manganese gallium silicide Mn₅Ga₂Si (I4/mmm), (116) face by r2SCAN meta-GGA => work function 4.4 eV
Ti5VC6 (C2/m), (131) surface by r2SCAN meta-GGA => work function 4.3 eV
intermetallic YAu₃Ga₂ (011) surface (Pnma) by r2SCAN meta-GGA => work function 3.6 eV
Li2NiGe2 (I41/amd), (103) surface, no spin by r2SCAN meta-GGA => work function 3.3 eV
intermetallic TaCuAl (010) surface (Amm2) by r2SCAN meta-GGA => work function 4.5 eV
intermetallic Zr₂Ga (112) surface (I4/mcm) by r2SCAN meta-GGA => work function 3.5 eV
intermetallic YZrFe₄ (110) surface (F4̄3m) by r2SCAN meta-GGA => work function 3.7 eV
L10 TiGa (P4/mmm), (101) surface by r2SCAN meta-GGA => work function 4.4 eV
potassium barium niobium oxide K₄BaNb₅O₁₅ (C2/m), (100) face by r2SCAN meta-GGA => work function 3.7 eV
YCo3GeB (P6/mmm), (10-12) surface by r2SCAN meta-GGA => work function 4.3 eV
hafnium niobium indium carbide HfNbInC (P3̄m1), (101̄0) face by r2SCAN meta-GGA => work function 4.0 eV
intermetallic Zr₅Rh (011) surface (Cmcm) by r2SCAN meta-GGA => work function 3.7 eV
nickel zinc silicide Ni₂ZnSi₂ (P3̄m1), (022̄1) face, spin polarisation off by r2SCAN meta-GGA => work function 4.7 eV
iron aluminum germanide Fe₃Al₂Ge (P6₃/mmc), (112̄2) face by r2SCAN meta-GGA => work function 4.3 eV
Ra3RuO6 (C2/m), (11-3) surface by r2SCAN meta-GGA => work function 4.5 eV
intermetallic Fe₃Pt₄Al (112) surface (Pmmm) by r2SCAN meta-GGA => work function 4.8 eV
intermetallic Sc₂OsAu (110) surface (Fm3̄m) by r2SCAN meta-GGA => work function 4.0 eV
intermetallic NdTh₅ (102) surface (P4/mmm) by r2SCAN meta-GGA => work function 3.3 eV
niobium cobalt silicide Nb₄CoSi (P4/mcc), (332) face, spin polarisation off by r2SCAN meta-GGA => work function 4.2 eV
barium ruthenium oxide Ba₃RuO₆ (P2₁/c), (010) face by r2SCAN meta-GGA => work function 4.7 eV
yttrium aluminum carbide Y₅Al₃C₄ (C2/m), (203̄) face by r2SCAN meta-GGA => work function 3.3 eV
calcium titanium nitride CaTi₂N₃ (Immm), (010) face by r2SCAN meta-GGA => work function 2.8 eV
LiPtAl2 (Fm-3m), (331) surface by DFT (PBEsol) => work function 3.8 eV
intermetallic ThHg₂Sn (110) surface (Fm3̄m) by r2SCAN meta-GGA => work function 3.9 eV